DFT results

SiClF adsorbed on the Co/Si-terminated CoSi(100) surface; optB88-vdW//rev-vdW-DF2 (remark: the same calculation in rev-vdW-DF2 missed its lab check); ΔE_form (ref. HF(g), SiH4(g), HCl(g), H2(g)) -2.83 eV
Mn solute at the Σ13 (320)/[001] symmetrical tilt grain boundary of fcc Cu, most stable solute configuration, Γ = 1/0.69 atoms/nm²; r2SCAN meta-GGA; shortest Mn–Cu interatomic distance involving the solute 2.68 Å; net atomic charge of the Mn solute (Bader) 0.77 e; Hirshfeld magnetic moment of the Mn solute 4.13 Bohr magnetons; Voronoi atomic volume of segregated Mn 14.0 Å³
Ga_i in a-SiCN:H ([H] = 39 at.%), charge 0 e, most stable site in each amorphous cell, cell-averaged; r2SCAN meta-GGA (remark: not checked against measurements; the glass is a bond-switching model; the glass settled further in some cells); dissolution energy relative to bulk Ga 1.57 eV; E_sol (ref. free Ga atom) -1.27 eV
AlN(10-10) (clean surface), surface Al atom (bonded to 3 N, and to C of the adsorbate; 0.1 Å above the adsorbate-free surface's top heavy atom) beside reacted AlMe3 (split into C2H6Al (on Al and N) and CH3 (on Al)), areal coverage of 1.08 per square nanometer; r2SCAN on r2SCAN+rVV10 geometries (remark: other products may be lower); Al Bader charge (ground state) 2.37 e; Bader atomic charge q(Al) in the core-hole final state, hole charge counted 2.55 e
gas-phase reaction WF5(NEt2) → WF5 + NEt2; PBE0-D3(BJ); W-N internuclear distance to the outgoing ligand in the undissociated reactant 1.915 Å; total Wiberg-Mayer bond order to the leaving ligand 1.13; reciprocal of the compliance constant of the bond that breaks 441 N/m; atoms-in-molecules (AIM) charge on the leaving ligand in the reactant -0.21 e; electronic dissociation energy to unrelaxed fragments 428 kJ mol⁻¹
amorphous Al2O3 with 7.2 OH/nm², inhibitor layer of 2,2,6,6-tetramethyl-3,5-heptanedione (enol) (bound by Hthd + OH* → C11H19O2* + H2O), A = 1.11 nm² per cell; rev-vdW-DF2//r2SCAN+rVV10 (remark: r2SCAN+rVV10 missed its lab check on layers' densities and losses; one patch of a glass that a learned potential made; the slab has a lower form); stepwise reaction energy per added molecule for a coverage increase from 0 to 0.9 molecules/nm² -0.76 eV; stepwise reaction energy per added molecule for a coverage increase from 0.9 to 1.8 molecules/nm² -0.73 eV; stepwise reaction energy per added molecule for a coverage increase from 1.8 to 2.7 molecules/nm² 3.52 eV
InP (indium phosphide), silicon–vacancy defect pair (Si_In–V_In), charge -2, Cs symmetry, local vibrational mode: the 4th highest of 6 found about its light atoms, mostly of atoms other than the defect's Si, in a phonon gap; r2SCAN meta-GGA (remark: further local modes may be missing); squared amplitude of the normalized mass-weighted eigenvector on a P atom 2.25 Å from the defect Si 0.47; squared amplitude of the normalized mass-weighted eigenvector on a nearby In atom (larger value of 2 such atoms) 0.06; mode kinetic energy fraction on the smaller contributor of 2 nearby In atoms 0.06; fraction of the mode's kinetic energy on a P atom 2.34 Å from the defect's Si atom (larger fraction of 2 such atoms) 0.06; kinetic energy fraction of the mode localized on the smaller contributor of the 2 P neighbors at 2.34 Å from the defect Si 0.06; fraction of the mode's kinetic energy localized on the defect's Si atom 0.05
atomic H adsorbed on Al-terminated θ-CuAl2(001) precovered with 4.8 N(CH3)2 per nm², in-plane cell area 1.46 nm²; rev-vdW-DF2 (remark: the surface itself rearranges; the search may have missed a lower arrangement of the layer); smallest bond length between H of the adsorbate and Al of the surface 1.69 Å; smallest bond length between H of the adsorbate and Cu of the surface 1.80 Å
beta-Si3N4 [P63/m], As on N's site, charge -3, spin 1/2, on the N site with 3 Si at a mean 1.74 Å, about C1 symmetry, nucleus: As with 2 Si at 2.28 to 2.33 Å, part of the defect and with the most spin; PBEsol on HSE06 geometries (remark: this charge is never the stable one; the isotropic part lacks core polarization; in a test radical the isotropic part was over 25% off the all-electron value); Fermi contact hyperfine constant of ⁷⁵As -23.7 MHz; axial hyperfine interaction parameter b for ⁷⁵As (where A∥ = a + 2b) 92.5 MHz
cubic Pd [Fm-3m, cubic], nitrogen interstitial (N_i), other low-energy N position, CN = 6 (Pd), 1.96 Å to the nearest regular Pd lattice site; r2SCAN meta-GGA (remark: not checked against measurements; run without spin, though r2SCAN would give the crystal moments); relative energy E_rel with respect to the site most favoured by r2SCAN (N with 4 neighbouring Pd, no zero-point correction) 0.02 eV
InGaZnO4 in the amorphous state, Zn atom (with a share of the trapped electrons; neighbours O at 1.94, 2.02 and 2.11 Å; nearest metal Ga at 2.58 Å; 1.56 Å from the defect) at an O vacancy holding one H (charge -1; as H on metal; the missing O was bonded to 1 In and 2 Ga; nearest metals Ga at 1.5 Å, Zn at 1.6 Å, Zn at 2.3 Å, Ga at 2.5 Å and Ga at 3.0 Å); LAK ΔSCF on r2SCAN geometries (remark: not checked against measurements; a learned potential made the glass; metals trap two of the electrons, and in HSE06 such forms are almost never as stable as charge +1; without the cell's charged background, about 0.2 eV higher per unit of positive charge); Zn 2p core-level binding energy shift relative to the Zn average in the defect-free film -0.20 eV
clean Ru(0001) surface, RuO4 adsorbed on a full inhibitor layer of trimethylamine (bound by NMe3 → C3H8N* + ½ H2; 3.2 per nm²), less one molecule per cell,, A = 1.57 nm² per cell; transition-state theory on r2SCAN+rVV10 (remark: not checked against measurements; with estimated vibrations); Arrhenius activation energy Ea,des for desorption of the intact molecule, T = 250 °C 4.80 eV; log10 of the prefactor of molecular desorption in s⁻¹ at 250 °C 17.7; log10 k_des (k_des in s⁻¹) for desorption of the intact molecule at 150 °C -39.5; log10 k_des (k_des in s⁻¹) for desorption of the intact molecule at 250 °C -28.5; log10 k_des (k_des in s⁻¹) for desorption of the intact molecule at 350 °C -21.1